Crystal & Symmetry & Case & Method & Result & lab value \\
\hline
Mg$_3$SbN & Pm$\bar{3}$m, cubic & - & r2SCAN meta-GGA & density ρ 4.24 g/cm³; E$_{hull}$ (compound itself excluded from the hull) -35 meV atom⁻¹; cohesion energy 3.25 eV atom⁻¹ & - \\
Mo$_3$TlSe$_3$ & P6$_3$/m, hexagonal & - & r2SCAN meta-GGA & density ρ 7.45 g/cm³; E$_{hull}$ (compound itself excluded from the hull) -61 meV atom⁻¹; cohesion energy 4.37 eV atom⁻¹ & - \\
theta-Al2O3 & C2/m & - & r2SCAN+rVV10 & density ρ 3.64 g/cm³; E$_{hull}$ (compound itself excluded from the hull) 30 meV atom⁻¹; cohesion energy 6.55 eV atom⁻¹ & density 3.56 g/cm³ (θ, 293 K); Al2O3 (phase not stated): cohesive energy 3060 kJ/mol (enthalpy of atomization) \\
V$_5$Si$_4$ & Pnma, orthorhombic & - & r2SCAN meta-GGA & density ρ 5.14 g/cm³; E$_{hull}$ (compound itself excluded from the hull) 71 meV atom⁻¹; cohesion energy 5.18 eV atom⁻¹; electronic DOS g(E$_F$) 0.75 per eV per atom & - \\
calcium zinc oxysulfide & P6$_3$mc, hexagonal & - & r2SCAN meta-GGA & density ρ 3.70 g/cm³; E$_{hull}$ (compound itself excluded from the hull) 8 meV atom⁻¹; cohesion energy 4.42 eV atom⁻¹ & density 3.66 g/cm³ (hexagonal, calculated from lattice parameters) \\
BiAg$_3$Se$_4$ & C2/m, monoclinic & - & r2SCAN+rVV10 & density ρ 7.75 g/cm³; E$_{hull}$ (compound itself excluded from the hull) 27 meV atom⁻¹; cohesion energy 3.03 eV atom⁻¹; electronic DOS g(E$_F$) 0.38 per eV per atom & - \\
V$_{16}$OSe$_{15}$ & Fmm2, orthorhombic & - & r2SCAN meta-GGA & density ρ 5.85 g/cm³; E$_{hull}$ (compound itself excluded from the hull) 63 meV atom⁻¹; cohesion energy 4.68 eV atom⁻¹ & - \\
Ti$_2$Ge$_3$ & Cmce, orthorhombic & - & r2SCAN meta-GGA & density ρ 6.21 g/cm³; E$_{hull}$ (compound itself excluded from the hull) 124 meV atom⁻¹; cohesion energy 4.61 eV atom⁻¹; electronic DOS g(E$_F$) 0.43 per eV per atom & - \\
Ni$_{32}$B$_{24}$C & C2, monoclinic & spin polarisation off & r2SCAN meta-GGA & density ρ 7.55 g/cm³; cohesion energy 5.58 eV atom⁻¹; electronic DOS g(E$_F$) 0.386 per eV per atom & - \\
GaTa$_3$C & Cmcm, orthorhombic & - & r2SCAN meta-GGA & density ρ 14.23 g/cm³; cohesion energy 7.42 eV atom⁻¹; electronic DOS g(E$_F$) 0.382 per eV per atom & - \\
ordered Hf$_{0.2}$Zr$_{0.8}$C & I4/mmm, tetragonal & - & DFT (PBEsol) & density ρ 7.94 g/cm³; E$_{hull}$ (compound itself excluded from the hull) 2 meV atom⁻¹; electronic DOS g(E$_F$) 0.14 per eV per atom & - \\
ZnInGeAs3 & Cm & - & r2SCAN+rVV10 & density ρ 5.47 g/cm³; E$_{hull}$ (compound itself excluded from the hull) 26 meV atom⁻¹; cohesion energy 3.17 eV atom⁻¹ & - \\
AgCuAl2Te4 & I-4 & - & r2SCAN meta-GGA & density ρ 5.26 g/cm³; E$_{hull}$ (compound itself excluded from the hull) 7 meV atom⁻¹; cohesion energy 3.30 eV atom⁻¹ & - \\
InSbTe3 & P21/m & - & r2SCAN+rVV10 & density ρ 6.36 g/cm³; E$_{hull}$ (compound itself excluded from the hull) 12 meV atom⁻¹; cohesion energy 2.83 eV atom⁻¹; electronic DOS g(E$_F$) 0.05 per eV per atom & - \\
GeSi3 & P-4m2 & - & r2SCAN meta-GGA & density ρ 3.14 g/cm³; E$_{hull}$ (compound itself excluded from the hull) 8 meV atom⁻¹; cohesion energy 4.46 eV atom⁻¹ & - \\
ordered CuGa$_{0.5}$Al$_{0.5}$O$_2$ & P$\bar{3}$m1, trigonal & - & r2SCAN+rVV10 & density ρ 5.80 g/cm³; E$_{hull}$ (compound itself excluded from the hull) 9 meV atom⁻¹; cohesion energy 5.23 eV atom⁻¹ & - \\